DFT results

Within r2SCAN meta-GGA, substitutional Ti replacing Hf at the monoclinic HfO2 (110) twin boundary (replacing Hf 1.8 Å from the boundary plane, charge state of 0, 1.15 nm² of boundary per solute) (remark: not checked against measurements) is found to have a segregation energy from a substitutional site in bulk HfO2 (negative if bound) of 0.09 eV.